First-principles data

Formula  Symmetry  Case  Functional  Remark  Result
TaWS$_2$Se$_2$  P3m1  +1.2% biaxial strain in the (0001) plane  r2SCAN+D3(BJ)  -  lattice strain Δd/d$_0$ of the (0001) planes -0.341 %
Pb$_4$SeTe$_3$  P3m1  -  PET-OMAD-S (machine-learned potential)  doubtful  V/N 39.8 Å³/atom
Pb$_2$TiHfO$_6$  P4/mmm  at 8 GPa  HSEsol  -  computed band gap 2.77 eV
Li5PS4Cl2  Amm2  -0.5% biaxial strain in the (001) plane  DFT-PBE  -  V/N 18.9 Å³/atom